Simulation summary

compound & symmetry & system & functional & remark & result \\
\hline
Pt5Pd3 & P4/mmm & (110) surface, 9.8 Å film & PBEsol & - & surface energy per unit area 2.17 J/m^2 \\
ordered Hf$_{0.5}$Zr$_{1.5}$N & Amm2 & (010) surface plane, 15.2 Å film & HSEsol & - & E$_{vac}$ − E$_{F}$ 3.38 eV \\
Ba$_{3}$Au & Cmcm & (110) surface plane, 12.6 Å film & HSE06 & - & E$_{vac}$ − E$_{F}$ 2.40 eV \\
rock-salt GaN & - & Mo$_\text{Ga}$ defect, 1 in 27 & HSE06 & - & theoretical energy of the lowest unoccupied state relative to the highest occupied state 1.033 eV; total magnetic moment per cell 3 Bohr magnetons; highest spin moment of any atom 1.929 Bohr magnetons \\
Nb2In5 & P4/mbm & - & HSE06 & - & near-Fermi-level density of states (DOS, window half-width ≈ 0.4 eV) 0.344 states/eV per atom \\
CaNi$_{2}$Cu$_{4}$ & I4/mmm & (101) surface plane, 11.3 Å film & vdW-DF-cx & - & near-Fermi-level density of states (DOS, window half-width ≈ 0.2 eV) 0.530 states/eV per atom \\
SiGe4C3 & I-42m & - & r2SCAN & - & mean atomic volume 14.1 Å^3/atom \\
BiSbSeTe$_{2}$ & Cm & 2D slab, 1 layer & vdW-DF & doubtful: it includes the strain energy of another functional's geometry & formation energy per atom -0.16 eV atom⁻¹ \\
Pb$_{7}$Se$_{4}$Te$_{3}$ & Immm & v$_\text{Te}^{0}$ defect (site 1 of 2), 28-atom cell & DD-PBE0 & - & theoretical energy of the lowest unoccupied state relative to the highest occupied state 0.136 eV \\
LaCo$_{2}$AsN & Cmcm & (100) surface plane, 5.6 Å film & PBEsol+DMFT & - & maximum dynamically screened moment of a d shell in the paramagnetic state 0.676 Bohr magnetons; maximum instantaneous local moment of a d shell 1.608 Bohr magnetons; mass enhancement factor 1.887 \\
NiAs-type MgTe & P6$_{3}$/mmc & Ca$_\text{Mg}$ defect, 1 in 24 & r2SCAN & - & ΔE$_{sub}$ -1.57 eV \\
TiIr$_{4}$Al$_{5}$ & P4/mmm & - & PBEsol & - & near-Fermi-level density of states (DOS, window half-width ≈ 0.2 eV) 0.276 states/eV per atom; polycrystalline shear modulus in the Voigt-Reuss-Hill approximation 111.8 GPa; Young's modulus (Voigt–Reuss–Hill average) 282.6 GPa; single-crystal elastic constant C11 383.8 GPa; single-crystal elastic constant C12 111.7 GPa; single-crystal elastic constant C13 149.2 GPa \\
Bi$_{2}$Sb$_{4}$STe$_{8}$ & Cm & 2D slab, 1 layer & HSEsol+SOC & - & ionization energy 5.26 eV \\
Cr$_{2}$B & I4/mcm & (100) surface plane, 7.6 Å film & PBEsol & - & magnetic moment 0.30 μ_B/atom \\
WTiC$_{2}$ & Pmm2 & Ti$_\text{W}^{0}$ defect, 32-atom cell, from the pure elements & PBEsol & - & energy of formation -0.24 eV \\
Mn$_{2}$SnS$_{6}$ & C2/m & 2D slab, 1 layer & v2-sregTM & - & magnetic moment 0.67 μ_B/atom \\